Simulation summary

With r2SCAN meta-GGA, we obtain for an O vacancy with 2 N in place of 2 O beside it near the interface of amorphous SiO2 on β-Ga2O3(-201) (1.0 Å into the β-Ga2O3 from interface 1) (remark: one site in one model; a metastable level in HSE06; involves a charge at which two N have bonded as N2 or its anion; the defect moves or rebonds away from this site; includes a wider rearrangement of the stack; the same calculation in HSE06 missed its lab check) a (+4/+3) trap energy level above the β-Ga2O3 valence band (ET − EV) of 1.38 eV and a (+3/+2) trap energy level above the β-Ga2O3 valence band (ET − EV) of 1.28 eV.